* monoclinic Be9BO9N (Cm): r2SCAN incompressibility 237 GPa
* HfOsB2 (Pnma): r2SCAN incompressibility 269 GPa
* tetragonal Zn2AuRh3Y2 (P4/mmm): r²SCAN+rVV10 incompressibility 134 GPa
* monoclinic Mn2Fe4O15P3 (C2/c): r²SCAN+U incompressibility 147 GPa
* rhombohedral NiHgO2 (R-3m): r²SCAN+U incompressibility 128 GPa
* orthorhombic Rh4FeCa2B4 (Fmmm): PBEsol incompressibility 160 GPa
* rhombohedral IrMg3O6 (R-3): r2SCAN incompressibility 144 GPa
* triclinic ordered Hg0.5Zn0.5As2 (P1): r²SCAN+rVV10 incompressibility 56 GPa
* CrB-type NbB (Cmcm): r2SCAN incompressibility 273 GPa
* orthorhombic Zr2HfSe4 (Pnnm): r²SCAN+rVV10 incompressibility 91 GPa
* triclinic Li3WO5H (P-1): r2SCAN incompressibility 70 GPa
* tetragonal Al8Fe3Mn (P4_2/mnm), without spin polarization: r2SCAN incompressibility 161 GPa
* orthorhombic Ga6Co5 (Immm): r2SCAN incompressibility 153 GPa
* tetragonal Cd17Ag22S8 (P-4m2): r²SCAN+rVV10 incompressibility 79 GPa
* Fe3CoAl4 (P4/mmm): r2SCAN incompressibility 146 GPa
* orthorhombic OsFe4 (Fmmm): r2SCAN incompressibility 207 GPa
* rhombohedral WFeO3F3 (R3): r²SCAN+U+rVV10 incompressibility 37 GPa
* Mg3SeO6 (R-3): r2SCAN incompressibility 147 GPa
* monoclinic ordered Ta0.5Nb0.5Os4 (C2): r2SCAN incompressibility 361 GPa
* cubic Sr2LiIO6 (Fm-3m): r2SCAN incompressibility 98 GPa
* Ti3Mo18Re6Se32 (R3): PBEsol incompressibility 54 GPa
* tulameenite (CuPt2Fe): r2SCAN incompressibility 221 GPa
* tetragonal Pb3SrOSe3 (P4/mmm): r²SCAN+rVV10 incompressibility 57 GPa
* B4CN4 (R-3c): r²SCAN+rVV10 incompressibility 144 GPa